DFT results

According to rev-vdW-DF2, Rh(hfac) adsorbed on Rh(111) (hfac: hexafluoroacetylacetonate) has a net Bader charge of the adsorbate of -0.70 e, a Δφ on adsorption at 1.57 nm² per adsorbate of 0.18 eV and a highest harmonic wavenumber of the adsorbate of 3037 cm⁻¹.

According to r2SCAN+rVV10, the head-to-tail 90° domain boundary parallel to (101) in orthorhombic HfO2 (space group Pca21) (a twin that exchanges a and c, by the operation (c,b,a)) (remark: not checked against measurements) has a σDW of 445.6 mJ/m², an energy barrier for collective wall migration by one step (O remains in its cation tetrahedron) of 204.8 mJ/m², a field that eliminates the Peierls barrier for rigid wall motion at 0 K, with oxygen retained in its cation tetrahedron of 17 MV/cm, a ΔP across the wall (O staying in its cation tetrahedron) of 75.0 μC/cm² and an expansion normal to the domain wall of -2 pm.

At the r2SCAN level, N bound to a monovacancy in Hf (space group P6_3/mmc, hexagonal) (N in 5-fold Hf coordination) shows a Bader charge on N of -1.82 e and a N Bader volume of 13.0 Å^3.

At the ωB97M-V//ωB97X-D3(BJ) level, cleavage of free GeCl2(NH3)⁺ into GeCl2 and NH3 with the charge remaining on GeCl2 (remark: not checked against measurements) shows a 0 K dissociation energy of 2.29 eV.

According to HSE06 on r2SCAN geometries, an O atom (bonded to 2 In and 1 Ga at 1.86 to 2.14 Å) in amorphous In-Ga oxide (In:Ga = 3:1) (defect-free, quenched sample 2) (remark: such values missed their lab check; a learned potential made the glass) has a nuclear quadrupole coupling constant C_Q of ¹⁷O of 4.69 MHz.

According to optB88-vdW//r2SCAN+rVV10, the reaction O-H* + PH2(tBu) → O-PH(tBu)* + H2 (PH2(tBu) = (tert-butyl)phosphine) on amorphous Si2N2O (1.7 NH2/nm², 3.4 OH/nm², 3.4 NH/nm²) (supercell area of 1.18 nm²) (remark: not checked against measurements; its edge-sharing tetrahedra may be unusually reactive; one patch of a glass that a learned potential made; the slab has a lower form) has a reaction energy from the separated reactants to the separated products of -0.53 eV.

According to harmonic transition-state theory on optB88-vdW//rev-vdW-DF2, CH3CHCHC(ads) → CH2CHCHC(ads) + H(ads) on the Ni(111) surface (remark: the same calculation in rev-vdW-DF2 missed its lab check on barriers) has a log10(kf/s⁻¹) at 200 °C of 8.0, a log10(kf/s⁻¹) at 300 °C of 8.8, a log10(kf/s⁻¹) at 400 °C of 9.3 and a log10 of the reverse reaction rate per site in s⁻¹ at unit coverages and 300 °C of 6.3.

According to HISS, an O vacancy near the interface of nitrided SiO2 on Si(001) (5.0 Å into the amorphous SiO2 from interface 1, total charge 0, reaction: Si-Si + H2 → Si-H + H-Si) (remark: one path at one site in one model; not checked against measurements) has an activation barrier in the forward direction of 2.52 eV, an activation energy of the reverse reaction of 2.53 eV and a total-energy change from initial to final state of -0.01 eV.

According to HSE06, Si on Ga's site next to a vacancy of P in zinc-blende GaP (space group F-43m) (in its lowest form at each charge) (remark: it may have changed its form; not checked against measurements) has a strain-induced change in formation energy of the defect in charge state 0, most favourable orientation, (001) biaxial strain of -2% of -560 meV.

At the r2SCAN+rVV10//rev-vdW-DF2 level, the reaction Al(MeCp)* → Al* + (MeCp)* on Al/Sc-terminated Al3Sc(111) (remark: this method puts whole depositions too far uphill) shows a ΔE_rxn (species adsorbed separately) of -0.35 eV.

According to HSE06 on r2SCAN geometries, a Zn atom (neighbours O at 1.93, 1.93, 2.15 and 2.27 Å; H at 1.80 Å; nearest metal Zn at 2.96 Å; 1.8 Å from the defect) at interstitial H (charge 0; as H on metal; nearest metals Zn at 1.8 Å, Zn at 1.8 Å, Zn at 2.5 Å, Zn at 2.6 Å and Ga at 2.8 Å) in reduced-density amorphous InGaZnO4 (ρ = 5.53 g cm⁻³) (remark: a learned potential made the glass; the structure isn't a minimum in HSE06; this form is never the stable one in HSE06) has a s contribution to the local spin moment in the PAW sphere of -0.004 electrons, an α minus β p-electron population in the atom's PAW sphere of 0.021 electrons and a d contribution to the atomic spin moment inside the PAW sphere of 0.040 electrons.

According to r2SCAN with half a core hole, an O atom (neighbours In at 2.10 Å (which has 6 O), In at 2.11 Å (5 O), Zn at 2.14 Å (4 O), In at 2.18 Å (4 O); 2.7 Å from the defect) at an O vacancy (charge 0; the missing O was bonded to 3 In and 1 Zn; nearest metals Zn at 1.9 Å, In at 2.0 Å, In at 2.1 Å, In at 2.3 Å and In at 3.7 Å) in amorphous In-Ga-Zn oxide (In:Ga:Zn = 4:1:1) (1 eV broadening, energy scale calibrated to ZnO's measured peak) (remark: such values missed their lab check; a learned potential made the glass; it may ionize in a larger cell) has an O K-edge absorption onset at a cross section of 0.25 Mb of 530.38 eV, a center of gravity of the O K-edge absorption from 528 to 548 eV of 538.18 eV, an energy position of peak 1 of 4 in the O K-edge X-ray absorption near-edge structure of 533.4 eV, an O K-edge NEXAFS peak energy (2nd peak out of 4) of 537.8 eV, an O K-edge XANES peak position (peak 3 of 4) of 540.0 eV and an E_peak (O K-edge XAS, peak 4 of 4) of 543.0 eV.